compound; symmetry; case; theory; remark; result
NaAgClBr; R3m; -; PBEsol; -; E_form -1.07 eV/atom
ZrSi₄C₅; R3m; -; PET-OMAD-S (machine-learned potential); -; E_form -0.11 eV/atom
Zr2NbN3; P-3m1; +2.4% biaxial strain in the (11-20) plane; PBE; -; strain perpendicular to the (112̄0) plane -1.665 %
TiPtSTe₃; -; sheet, both in-plane lattice constants changed by +1.5%; PBEsol; doubtful; electronic DOS in a window of about ±0.2 eV centered on the Fermi energy 0.208 states/eV per atom
PtNi₃SiGe₃; Pm; -; PET-OMat-S (machine-learned potential); -; average volume per atom 14.1 Å3/atom
TiSiC2; P63mc; -; PBEsol; -; hole effective mass mh* harmonically averaged over directions 0.734 m₀
TiTaNi₂Si₄; P2/m; -; PBEsol; -; electronic DOS in a window of about ±0.2 eV centered on the Fermi energy 0.525 states/eV per atom
SnPtS₄; P2/m; -; MACE-MPA-0 (machine-learned potential); doubtful: it includes the strain energy of another functional's geometry; E_form -0.34 eV/atom
CoAuSn₄; C2/m; -; MACE-MPA-0 (machine-learned potential); doubtful: it includes the strain energy of another functional's geometry; E_form 0.05 eV/atom
copper aluminum ditelluride; I4̄2d; -; RPBE; -; average volume per atom 29.1 Å3/atom
lithium thiogallate; Pca2₁; -; PBE; doubtful: it includes the strain energy of another functional's geometry; E_form -0.94 eV/atom
ordered Si₀.₅Ge₀.₅; Cm; -; PBE; -; avg. NN distance at the Ge site (4 neighbors) 2.440 Å
ordered InP₀.₅As₀.₅; P4̄m2; +2% strain applied along the [001] axis; SevenNet-l3i5+D3(BJ) (machine-learned potential); -; lowest optical phonon frequency at Γ (imaginary shown as negative) 64.48 cm⁻¹
BiFe₂AlO₆; R3; -; PBE; without LO-TO splitting; top zone-centre optical mode 596 cm⁻¹
ordered InSe₀.₅S₀.₅; P6̄m2; (0001) in-plane biaxial strain of +2%; PBE0@PBE; -; theoretical smallest valence-to-conduction band gap at the same k-point 1.528 eV
Mo2SeS3; -; sheet, +1.6% uniaxial strain along a shortest lattice vector; PBEsol; -; conduction-band effective mass 0.47 m₀